Calculated properties

CaMn6GaGe5 (P-6m2)
functional: DFT-r2SCAN
DOS(EF): 0.42 per eV per atom

Ag5SF4 (I4/m)
functional: DFT-r2SCAN
DOS(EF): 0.48 per eV per atom

Sc4SbS2 (Cmcm)
functional: DFT-r2SCAN
DOS(EF): 0.37 per eV per atom

ErNi4P2 (P4_2/mnm)
functional: DFT-r2SCAN
DOS(EF): 0.69 per eV per atom

Pd7SbAs2 (I4/mmm)
functional: DFT-r2SCAN
DOS(EF): 0.51 per eV per atom

PbPdO2 (Imma)
functional: DFT-r2SCAN
DOS(EF): 0.014 per eV per atom

SrGaSn (P63/mmc)
functional: DFT-r2SCAN
DOS(EF): 0.17 per eV per atom

Y3Rh2IrSn3 (P-62m)
functional: DFT-r2SCAN
DOS(EF): 0.95 per eV per atom

Ba8ZnSn2 (C2/m)
functional: DFT-r2SCAN
DOS(EF): 0.37 per eV per atom

Ti2V11 (R-3m)
functional: DFT-r2SCAN
DOS(EF): 1.06 per eV per atom

dihafnium sulfide (Hf2S) (P-3m1)
functional: DFT-r2SCAN
DOS(EF): 0.24 per eV per atom

cobalt distannide (CoSn2) (C2/m)
functional: DFT-r2SCAN
DOS(EF): 0.40 per eV per atom

CaFeIn5 (P4/mmm)
functional: DFT-r2SCAN
DOS(EF): 0.46 per eV per atom

SrReO2N (Pmma)
functional: DFT-r2SCAN
DOS(EF): 0.24 per eV per atom

Er2Au (Pnma)
functional: DFT-r2SCAN
DOS(EF): 0.79 per eV per atom

CrPd5Sb (P4/mmm)
functional: DFT-r2SCAN
DOS(EF): 0.53 per eV per atom

Sr2Pt2Al (Immm)
functional: DFT-r2SCAN
DOS(EF): 0.38 per eV per atom

Sc4GeSe2S (P2/m)
functional: DFT-r2SCAN
DOS(EF): 0.38 per eV per atom

BaAu2Al (P6_3/mmc)
functional: DFT-r2SCAN
DOS(EF): 0.40 per eV per atom

CaAg4F7 (P-1)
functional: DFT-r2SCAN
DOS(EF): 0.087 per eV per atom

Sr2Au2Al (C2/m)
functional: DFT-r2SCAN
DOS(EF): 0.67 per eV per atom

CaLa2Au8 (C2/m)
functional: DFT-r2SCAN
DOS(EF): 0.27 per eV per atom

Sc2WMn3 (C2/m)
functional: DFT-r2SCAN
DOS(EF): 0.91 per eV per atom

Y5BS4 (I4/m)
functional: DFT-r2SCAN
DOS(EF): 0.27 per eV per atom